{"formula": "saddle point for the gas-phase WCl₆ + HBr → WBrCl₅ + HCl protonolysis reaction", "case": "reaction path with spin multiplicity 1", "xc": "ωB97X-D3(BJ)", "W-Cl distance (breaking bond) [angstrom]": 2.56, "W-Cl Mayer bond order (breaking bond)": 0.70, "H-Br distance (breaking bond) [angstrom]": 1.55, "H-Br Mayer bond order (breaking bond)": 0.65, "distance between the W and Br atoms of the bond being made [angstrom]": 2.80, "Mayer bond order of the forming W-Br bond": 0.56}
{"formula": "gas-phase reaction WCl₅ + H₂O₂ → W(OOH)Cl₄ + HCl", "xc": "ωB97X-D3(BJ)", "first reactant's reacting W–Cl bond length [angstrom]": 2.30, "Mayer's bond order for the reacting tungsten-chlorine bond in the first-listed reactant": 1.10, "Hirshfeld charge q_W in reactant 1 [e]": 0.51, "length of the reacting H–O bond in the second reactant [angstrom]": 0.97, "MBO(H–O) for the reacting bond in the second reactant": 0.98}
{"formula": "the gas-phase protolysis WOCl4 + CH3SH → WO(CH3S)Cl3 + HCl", "xc": "ωB97X-D3(BJ)", "first reactant's reacting W–Cl bond length [angstrom]": 2.28, "Mayer's bond order for the reacting tungsten-chlorine bond in the first-listed reactant": 1.10, "Hirshfeld charge q_W in reactant 1 [e]": 0.69, "length of the reacting H–S bond in the second reactant [angstrom]": 1.34, "MBO(H–S) for the reacting bond in the second reactant": 0.98}
{"formula": "the gas-phase ligand exchange WO2Cl2 + GeH4 → WH(O)2Cl + GeH3Cl", "xc": "ωB97X-D3(BJ)", "first reactant's reacting W–Cl bond length [angstrom]": 2.25, "Mayer's bond order for the reacting tungsten-chlorine bond in the first-listed reactant": 1.09, "Hirshfeld charge q_W in reactant 1 [e]": 0.78, "length of the reacting Ge–H bond in the second reactant [angstrom]": 1.53, "MBO(Ge–H) for the reacting bond in the second reactant": 0.96, "Ge Hirshfeld charge (reactant 2) [e]": 0.24}
{"formula": "the gas-phase protolysis WCl4F2 + HF → WCl3F3 + HCl", "xc": "ωB97X-D3(BJ)", "first reactant's reacting W–Cl bond length [angstrom]": 2.27, "Mayer's bond order for the reacting tungsten-chlorine bond in the first-listed reactant": 1.15, "Hirshfeld charge q_W in reactant 1 [e]": 0.70, "length of the reacting H–F bond in the second reactant [angstrom]": 0.93, "MBO(H–F) for the reacting bond in the second reactant": 0.97}